{"formula": "ordered Hf₀.₅Zr₀.₅N", "sg": "No. 12", "case": "(010) face, film thickness 6.5 Å", "xc": "DFT-PBE", "surface energy σ [J/m2]": 2.69}
{"formula": "YLaGe₂O₇", "sg": "No. 5", "xc": "DFT-PBEsol", "ρ [g/cc]": 4.994, "mean nearest-neighbour (NN) spacing [angstrom]": 1.854, "a [angstrom]": 7.214, "b lattice parameter [angstrom]": 9.259, "unit cell dimension c [angstrom]": 4.920, "conventional unit-cell parameter β [°]": 101.0}
{"formula": "VPtSi", "sg": "F-43m", "case": "(110) surface, 6.1 Å film", "xc": "DFT (LDA)", "electronic density of states near the Fermi level (within about 0.2 eV) [states/eV per atom]": 0.904, "spin polarisation of the electronic states near the Fermi level [%]": 7.17, "maximum atom-resolved spin moment [Bohr magnetons]": 1.226}
{"formula": "CoAgAl₂", "sg": "No. 123", "case": "(110) face, film thickness 8.0 Å", "xc": "DFT (LDA)", "electronic density of states near the Fermi level (within about 0.2 eV) [states/eV per atom]": 0.491, "maximum atom-resolved spin moment [Bohr magnetons]": 0.000}
{"formula": "TaRe", "sg": "No. 65", "case": "(100) face, film thickness 9.4 Å", "xc": "DFT-PBE", "remark": "doubtful: it includes the strain energy of another functional's geometry", "surface energy σ [J/m2]": 3.45}
{"formula": "WMo", "sg": "Cmmm", "case": "(010) surface, 9.0 Å film", "xc": "DFT-PBE", "surface energy σ [J/m2]": 3.05}
{"formula": "ordered Ge₀.₆₂₅Si₀.₃₇₅", "sg": "No. 1", "case": "neutral vacant germanium site (Va_Ge) (site 10 of 10), 32-atom supercell, Si-rich conditions", "xc": "SevenNet-l3i5 (machine-learned potential)", "energy of formation [eV]": 1.73}
{"formula": "HfS₂", "case": "neutral vacant hafnium site (Va_Hf) in a sheet, cell size N_atoms = 36", "xc": "HSE06@PBE", "calculated largest gap near E_F [eV]": 2.309, "calculated occupied-unoccupied gap [eV]": 2.309}
{"formula": "GeSi3O8", "sg": "Cmmm", "case": "neutral O vacancy (site 3 of 3), 24-atom cell", "xc": "DFT-PBE", "average outward relaxation of the first-neighbor shell around the defect [angstrom]": -0.023, "displacement d_max of the most displaced host atom [angstrom]": 0.092}
{"formula": "ordered In₀.₅Ga₀.₅P", "sg": "No. 156", "case": "(11-20) face, film thickness 4.0 Å", "xc": "DFT-PBE", "surface energy σ [J/m2]": 0.43}
{"formula": "β-Si₃N₄", "case": "(0001) face, film thickness 4.4 Å", "xc": "HSE06@PBE", "calculated band-gap energy [eV]": 2.61, "lab value": "bulk Si3N4 (amorphous): band gap 5.0 eV (stoichiometric)"}
{"formula": "zinc-blende AlP", "sg": "No. 216", "xc": "GFN1-xTB (tight binding)", "speed of sound (longitudinal, polycrystalline) [km s⁻¹]": 6.976, "v_t (polycrystal) [km s⁻¹]": 3.964, "Debye temperature (elastic) [K]": 471.9, "lab value": "Debye temperature 687 K (300 K)"}
{"formula": "CuPt-ordered Ga₀.₅Al₀.₅As", "sg": "No. 160", "case": "(11-20) face, film thickness 4.0 Å", "xc": "DFT-PBEsol", "ionization energy [eV]": 5.46}
{"formula": "monoclinic Cr₃S₄", "case": "(001) face, film thickness 5.4 Å", "xc": "PW91", "electronic density of states near the Fermi level (within about 0.2 eV) [states/eV per atom]": 0.737, "spin polarisation of the electronic states near the Fermi level [%]": 34.67, "maximum atom-resolved spin moment [Bohr magnetons]": 2.705}
{"formula": "La₂Y₂Sc₃AlO₁₂", "sg": "No. 81", "xc": "DFT-PBE", "remark": "doubtful: it includes the strain energy of another functional's geometry", "formation energy from the elements [eV per atom]": -3.35}
{"formula": "GaAlWO₆", "sg": "No. 113", "case": "(100) face, film thickness 4.6 Å", "xc": "DFT-PBE", "electron affinity (EA) [eV]": 5.17}